Compound, Space group, Method, N(EF) [per eV per atom]
SrRh4Zn8, I4/mmm, r²SCAN, 0.34
ScNiSi2, Cmcm, r²SCAN, 0.36
La2PSe, Pmmn, r2SCAN+rVV10, 0.34
Nb5Ga2Sb, I4/mcm, r²SCAN, 0.21
Mg2Au, Pnma, r²SCAN, 0.34
Sr2AgAu, Amm2, r²SCAN, 0.61
Y2MgNi2, Cmmm, r²SCAN, 0.69
YRu2GeSi, I4mm, r²SCAN, 0.42
LaPd3Se4, Pm-3n, r²SCAN, 0.41
SrAg2Au3, P6/mmm, r²SCAN, 0.34
Ba(BF4)3, P63/m, r²SCAN, 0.73
SrGaSn2, C2/c, r²SCAN, 0.44
Cs3ThNp2Se6, C2/m, r2SCAN+rVV10, 0.33
Hf6CoZn5, Immm, r²SCAN, 0.47
W2BeB, Amm2, r²SCAN, 0.37
Li4Yb3Ge2N6, C2/m, r²SCAN, 0.097
Zr3Co6Ge2, Im-3m, r²SCAN, 0.76
ScRhIrIn, F-43m, r²SCAN, 0.21
CuAu3Zn2, Cmmm, r²SCAN, 0.26
Ca5Si4, C2/m, r²SCAN, 0.34
BaAu4Ge12, Im-3, r²SCAN, 0.24
BaZn3Ga2, C2/m, r²SCAN, 0.26
ScMgPt4Ga2, P4/mmm, r²SCAN, 0.28
MgCoIr, Imma, r²SCAN, 0.48
HfCr2Ga4, I4/mmm, r²SCAN, 0.24
Ca2MgAg4Al3, P-4m2, r²SCAN, 0.47
RhAu5Zn8, I-4, r²SCAN, 0.31
Sc6Au5Zn, Cmmm, r²SCAN, 0.58
BaNiIrAs2, I-4m2, r²SCAN, 0.63
Sc6MgRu5, Immm, r²SCAN, 0.57
DyNi2Si2, I4/mmm, r²SCAN, 0.60
EuMg5Sb4, P-3m1, r2SCAN+rVV10, 0.075